DFT results

monoclinic Sr$_2$AcPaP$_4$ (space group No. 10)
functional: r2SCAN+rVV10
mean Bader atomic volume of strontium: 19.9 Å^3
mean Bader atomic volume of actinium: 25.0 Å^3
mean Bader atomic volume of protactinium: 21.2 Å^3
mean Bader atomic volume of phosphorus: 34.3 Å^3

orthorhombic Ag$_3$Sn (space group No. 44)
functional: r2SCAN meta-GGA
mean Bader atomic volume of silver: 18.4 Å^3
mean Bader atomic volume of tin: 20.7 Å^3

triclinic TaW (space group No. 2)
functional: r2SCAN meta-GGA
mean Bader atomic volume of tantalum: 15.7 Å^3
mean Bader atomic volume of tungsten: 18.0 Å^3

orthorhombic LiMnVO$_4$ (space group No. 63)
functional: r2SCAN+U
mean Bader atomic volume of lithium: 3.2 Å^3
mean Bader atomic volume of manganese: 9.6 Å^3
mean Bader atomic volume of vanadium: 7.5 Å^3
mean Bader atomic volume of oxygen: 14.7 Å^3

tetragonal CaPd$_2$F$_{11}$ (space group No. 140)
functional: r2SCAN meta-GGA
mean Bader atomic volume of calcium: 11.9 Å^3
mean Bader atomic volume of palladium: 10.1 Å^3
mean Bader atomic volume of fluorine: 14.0 Å^3

HfPd7As2 (space group I4/mmm)
functional: r2SCAN meta-GGA
mean Bader atomic volume of hafnium: 12.6 Å^3
mean Bader atomic volume of palladium: 17.3 Å^3
mean Bader atomic volume of arsenic: 15.2 Å^3

tetragonal Ti$_2$Fe$_3$Al (space group No. 123)
functional: r2SCAN meta-GGA
mean Bader atomic volume of titanium: 9.2 Å^3
mean Bader atomic volume of iron: 16.3 Å^3
mean Bader atomic volume of aluminum: 6.3 Å^3

tetragonal CaLa$_4$Al$_5$ (space group No. 123)
functional: r2SCAN meta-GGA
mean Bader atomic volume of calcium: 14.8 Å^3
mean Bader atomic volume of lanthanum: 25.5 Å^3
mean Bader atomic volume of aluminum: 31.2 Å^3

MnPd5Au6 (space group Immm)
functional: r2SCAN meta-GGA
mean Bader atomic volume of manganese: 10.8 Å^3
mean Bader atomic volume of palladium: 15.4 Å^3
mean Bader atomic volume of gold: 17.7 Å^3

monoclinic Ca$_2$GaBiP (space group No. 11)
functional: r2SCAN+rVV10
mean Bader atomic volume of calcium: 15.4 Å^3
mean Bader atomic volume of gallium: 24.4 Å^3
mean Bader atomic volume of bismuth: 47.5 Å^3
mean Bader atomic volume of phosphorus: 34.5 Å^3

tetragonal Sr$_2$Cu$_3$ZnAl$_4$ (space group No. 115)
functional: r2SCAN meta-GGA
mean Bader atomic volume of strontium: 18.6 Å^3
mean Bader atomic volume of copper: 25.0 Å^3
mean Bader atomic volume of zinc: 22.7 Å^3
mean Bader atomic volume of aluminum: 15.0 Å^3

beta-LiRhO$_2$
functional: r2SCAN meta-GGA
mean Bader atomic volume of lithium: 3.1 Å^3
mean Bader atomic volume of rhodium: 11.5 Å^3
mean Bader atomic volume of oxygen: 11.7 Å^3

monoclinic C$_{14}$H$_{11}$KO$_4$ (space group No. 15)
functional: r2SCAN+rVV10
mean Bader atomic volume of potassium: 20.2 Å^3
mean Bader atomic volume of hydrogen: 5.9 Å^3
mean Bader atomic volume of carbon: 10.0 Å^3
mean Bader atomic volume of oxygen: 17.5 Å^3

rhombohedral Ca$_2$P$_2$Se$_6$ (space group No. 148)
functional: r2SCAN+rVV10
mean Bader atomic volume of calcium: 14.3 Å^3
mean Bader atomic volume of phosphorus: 15.0 Å^3
mean Bader atomic volume of selenium: 34.9 Å^3

monoclinic ZrTi$_5$ (space group No. 15)
functional: r2SCAN meta-GGA
mean Bader atomic volume of zirconium: 23.0 Å^3
mean Bader atomic volume of titanium: 17.2 Å^3

monoclinic C$_{12}$H$_{10}$Br$_2$ (space group No. 15)
functional: r2SCAN+rVV10
mean Bader atomic volume of carbon: 10.0 Å^3
mean Bader atomic volume of hydrogen: 6.3 Å^3
mean Bader atomic volume of bromine: 33.3 Å^3